a free-standing (101) film of 6 cation layers cut from tetragonal (P42/nmc) Hf0.5Zr0.5O2, indexed on a 3.6 × 3.6 × 5.2 Å cell, Hf and Zr in alternate planes, bare, doped with 1 La for Hf and 1 F for O per 45 Å² cell, dopants in the outermost cation layer | PBEsol on r2SCAN+rVV10 geometries (remark: not checked against measurements; the doped film is only metastable) | solution energy (taking up hexagonal La2O3 and HF and giving off monoclinic HfO2 and H2O): -2.810 eV per La | change on doping in the vacuum-level step (face near the dopants minus far face): -0.44 eV
freestanding (001)-oriented antipolar Pbca ZrO2 thin film with a thickness of 6 cation layers, indices referred to a 10.1 × 5.3 × 5.1 Å cell, clean surfaces, 2 La substituting for Zr and 1 O vacancy per 53 Å² surface cell, dopants in the second cation layer from the surface | PBEsol on r2SCAN+rVV10 geometries (remark: not checked against measurements) | solution energy (taking up hexagonal La2O3 and giving off monoclinic ZrO2): -0.403 eV per La | change on doping in the vacuum-level step (face near the dopants minus far face): 1.18 eV
isolated slab with 6 metal-atom layers built from bulk P21/c HfO2 in the (001) orientation, 2×1 cell, bare, 1 La on Hf sites and 1 F on O sites per 53 Å² cell, dopants in the second cation layer | one-shot HSE06 on r2SCAN+rVV10 orbitals and geometries (remark: not checked against measurements; includes a lasting rearrangement of the host) | solution energy (taking up hexagonal La2O3 and HF and giving off monoclinic HfO2 and H2O): -0.421 eV per La
unsupported w-AlN(0001) film (P6_3mc, 7 cation layers), 2×2 supercell, 3 × (OH⁻ on the +P face, H⁺ on the −P face), 1 La_Al per 33 Å² cell in the outermost +P cation layer | LDA on r2SCAN+rVV10 geometries (remark: not checked against measurements; includes a lasting rearrangement of the host) | solution energy (taking up rock-salt LaN and giving off wurtzite AlN): -1.486 eV per La